First-principles data

With DFT-HSE06, we obtain for CdZn3O4 [P-43m] a net magnetization of 0.00 μB/atom. With DFT-r2SCAN, we obtain for PbLa2O4 [Fd-3m, cubic] an atomic volume of 19.7 Å^3/atom.